isolated slab with 6 metal-atom layers built from bulk ferroelectric Pca21 HfO$_2$ in the (010) orientation, polar axis: c, adsorbed H$_2$O: 1 per face, cell area: 26 Å² by r²SCAN+rVV10 (remark: not checked against measurements) => polar displacement at the film center normalized to the bulk value (along the bulk polar direction) 108 %, modulus of the in-plane polar displacement u$_{IP}$ (cations relative to anions, slab centre) 0.309 Å, abs. OOP polar displacement, cations vs. anions, film center 0.000 Å
a free-standing (010) film of 6 cation layers cut from polar orthorhombic (Pca21) Hf0.5Zr0.5O2, polar axis c, Hf and Zr in alternate planes, with 4 H2O taken up on each face per 27 Å² cell by r²SCAN+rVV10 (remark: not checked against measurements) => polar displacement at the film center normalized to the bulk value (along the bulk polar direction) 103 %, modulus of the in-plane polar displacement u$_{IP}$ (cations relative to anions, slab centre) 0.297 Å, abs. OOP polar displacement, cations vs. anions, film center 0.000 Å
isolated slab with 12 metal-atom layers built from bulk ferroelectric Pca21 ZrO$_2$ in the (011) orientation, polar axis along c, 1×2 supercell, 1 O²⁻ transferred from the negative to the positive surface per 76 Å² by r²SCAN+rVV10 (remark: not checked against measurements) => polar displacement at the film center normalized to the bulk value (along the bulk polar direction) 106 %, modulus of the in-plane polar displacement u$_{IP}$ (cations relative to anions, slab centre) 0.211 Å, surface-normal component of the polar displacement at mid-thickness (cations vs. anions, toward the positive face) 0.220 Å